First-principles data

With GAM, we obtain for a neutral Ni vacancy (site 2 of 3) in TiNi7 in P-6m2 (24-atom cell, Ni-rich) (remark: doubtful: it includes the strain energy of another functional's geometry) a formation energy E_f of 2.09 eV.
With GGA-PBEsol, we obtain for a (10-10) film of LaScPd2Ga2 (about 12 Å thick, with Al for the outermost Ga) an average distance from each atom to its closest neighbor of 2.667 Å, a geometric thickness (center to center of the outermost atoms) of 10.34 Å and a distance from a substituted site to the nearest host atom in the film of 2.458 Å.
With r²SCAN, we obtain for Cd substituting for Ag in AgHg2GaS4 in I-42m (1 in 4) a substitution energy E_sub of -0.20 eV.
Calculations on Nb substituting for Te in a sheet of ZrTeS4 (1 in 6) with r²SCAN yield an a-axis length of 3.730 Å, a b lattice parameter of 6.509 Å, a geometric thickness (center to center of the outermost atoms) of 2.962 Å, an avg. dopant–NN distance (6 neighbors) of 2.522 Å and a change in the in-plane area per atom of -1.530 %.
Calculations on NiCo3Fe3 in No. 107 with PET-OMat-S (machine-learned potential) yield an elastic tensor component C44 of 79.04 GPa, a νH of 0.357, a longitudinal sound velocity vl (polycrystalline) of 5.268 km/s, an aggregate shear-wave velocity VS of 2.483 km/s and a Debye temperature ΘD from the average sound velocity of 371.6 K.
With LDA+U, we obtain for wurtzite-stannite Cu2MgSiS4 a computed largest eigenvalue gap in the neighborhood of the Fermi level of 2.035 eV and a computed energy of the lowest unoccupied state relative to the highest occupied state of 2.035 eV. Experiment gives it a band gap of 3.2 eV (orthorhombic).
With HSE06, we obtain for Ba4AlInSn2As2 in Pm (remark: doubtful: it includes the strain energy of another functional's geometry) an alloy formation enthalpy from the P21/m parent compounds Ba2AlSnAs and Ba2InSnAs of 3.870 meV per atom.
Calculations on Li2RaGeTe4 in I-42m with PET-MAD-S 1.6 (machine-learned potential) yield a B0 of 25 GPa.